YbCeSe₃(100) surface (Cmcm, #63), t_film = 8.0 Å by BEEF-vdW (remark: 4f levels left out) -> IP 5.36 eV
MnFeSi(101̄0) surface (P6̄2m, #189), t_film = 10.9 Å by PBEsol -> density of electronic states g(E) within roughly 0.2 eV on either side of the Fermi level 0.875 states/eV per atom, near-EF spin polarization -0.80 %, maximum local spin moment 3.151 Bohr magnetons
YNiAl₅ (P4/mmm, #123), Hf dopant on an Y site (Hf_Y), on 1 of 4 sublattice sites by optB86b-vdW (remark: doubtful: it includes the strain energy of another functional's geometry) -> ΔE_sub 0.35 eV
Hf2ZrSn2S10 (Cm) by rVV10 (remark: doubtful: the gap is so narrow that the bands may be inverted) -> hole effective mass mh* harmonically averaged over directions 0.595 m_0
TaMnFeSn(110) surface (F4̄3m, #216), t_film = 8.6 Å by r2SCAN -> work function Φ 4.55 eV
RbNaHgF₆ (P312, #149) by r2SCAN (remark: doubtful: the average over energy may be far from the value at the Fermi level itself, and can even change the other way) -> density of electronic states g(E) within roughly 0.4 eV on either side of the Fermi level 0.623 states/eV per atom
Y₂Zn₂Al (P4/mbm, #127) by r2SCAN -> density 5.149 g cm⁻³, average distance from each atom to its closest neighbor 2.742 Å, a 7.019 Å, cell parameter along the c axis 4.393 Å, average nearest-neighbor distance around Al (CN = 4) 2.767 Å
HfNi2As2 (P-3m1), (11-20) surface, 5.9 Å film by PBEsol+DMFT -> maximum dynamically screened moment of a d shell in the paramagnetic state 0.107 Bohr magnetons, instantaneous d-shell moment (maximum over sites) 1.012 Bohr magnetons, effective mass enhancement 1.279